Calculated properties

| Compound | Symmetry | Case | Theory | Remark | Result |
|---|---|---|---|---|---|
| elementary step CHOH* + * → COH* + H* on Pt(111) | - | - | harmonic transition-state theory on rev-vdW-DF2 | this method missed its lab check on barriers | log10 of the forward rate constant in s⁻¹ (200 °C) 8.8; log10 of the forward rate constant in s⁻¹ (300 °C) 9.6; log10 of the forward rate constant in s⁻¹ (400 °C) 10.1; log10 of the backward rate constant in s⁻¹ (300 °C, per site at unit coverages) 2.6 |
| aluminium nitride (AlN) | - | O_N-Hᵢ complex, charge 0, atom: Al with 1 H at 1.69 Å, 3 N at 1.89 to 1.94 Å and 1 O at 2.02 Å, 1.7 Å from the defect | HSE06 ΔSCF on r²SCAN geometries | such values missed their lab check, which had only other elements | core-level Al 2p binding-energy shift (relative to the perfect crystal) 0.44 eV |
| amorphous Ga2O3 | - | O atom (bonded to 3 Ga; 3.70 Å from the defect) at an O vacancy (charge +2; the missing O was bonded to 3 Ga; nearest metals Ga at 2.0 Å, Ga at 2.1 Å, Ga at 2.7 Å, Ga at 3.0 Å and Ga at 3.0 Å) | DFT (r2SCAN) | such values missed their lab check; a learned potential made the glass | quadrupole coupling C_Q of ¹⁷O 5.53 MHz; field-gradient asymmetry η 0.14 |
| monoclinic hafnium dioxide | #14 | Y_Hf-V_O complex, charge 0, spin 1/2, on the O site with 3 Hf at a mean 2.08 Å, about C1 symmetry, nucleus: O with 2 Hf at 2.02 to 2.04 Å and 1 Y at 2.23 Å, 3.68 Å from the atom with the most spin | hybrid DFT (HSE06) | - | net p spin on the atom (in its PAW sphere) 0.008 electrons |
| Ti(OMe)4 adsorbed on Si(100)-(2×1), with one OH and one H on each dimer, and every OH on the same side of the row | - | coverage 0.85 per nm², intact | ωB97M-V//r²SCAN+rVV10 | not checked against measurements; counts from the monomer, though the vapour can be largely dimers; at best metastable, as a reacted form is lower in r2SCAN+rVV10 | adsorption energy (negative if bound) -1.08 eV |
| gas-phase reaction Rh(EtCp)(cod) → RhH(cod) + cyclo[C(CHCH3)CHCHCHCH] | - | cod: 1,5-cyclooctadiene | RPBE//PBE0-D3(BJ) | the same calculation in ωB97M-V missed its lab check on main-group barriers | activation enthalpy at 298 K (one step) 285.7 kJ/mol |
| capture of a free electron by vapor-phase B(CF₃)Cl₂ with dissociation to BCl₂⁻ + CF₃ | - | - | B2GP-PLYP-D3(BJ)//ωB97X-D3(BJ) | not checked against measurements | thermochemical threshold energy at 0 K 2.97 eV |
| SiCl₃I adsorbed on the Si-terminated TiSi(210) surface (b < c < a) | - | - | rev-vdW-DF2 | - | shortest bond from adsorbate I to surface Ti 2.89 Å; longest Cl-Si bond length within the adsorbate 2.05 Å; Si-I bond length within the adsorbate 2.52 Å |
| O-site N dopant in low-density a-InGaZnO₄ (5.24 g/cc) | - | at an O site originally bonded to Ga at 1.82 Å, Zn at 1.90 Å, In at 2.11 Å, Fermi level at the conduction band minimum, against ½N2 and ½O2 | HSE06 (relaxed in HSE06) | a learned potential made the glass; not checked against measurements, and a related check on crystals missed; one site in one model | formation energy (charge +1) 6.24 eV; formation energy (charge 0) 4.65 eV |
| an isolated pair of neutral Ru and Xe atoms | - | lowest electronic state found, head-on collision, by centre-of-mass energy | scalar-relativistic ωB97M-V | not checked against measurements | distance of closest approach (at 1000 eV) 0.718 Å; distance of closest approach (at 3000 eV) 0.517 Å |
| HBr adsorbed on a free monolayer of MoS2 | - | coverage 0.72 per nm², intact | r²SCAN+rVV10 | - | shortest hydrogen bond (Br-H···S, from the adsorbate's H to the acceptor) 2.45 Å; largest change in Br-H bond length on adsorption 0.010 Å |
| bond-breaking step that turns adsorbed CCHCHCHC into adsorbed CCHCHCC plus hydrogen adatom on Al/Ni-terminated NiAl(110) | - | - | RPBE//rev-vdW-DF2 | a much lower path may exist | activation barrier from the adsorbed reactant 2.31 eV |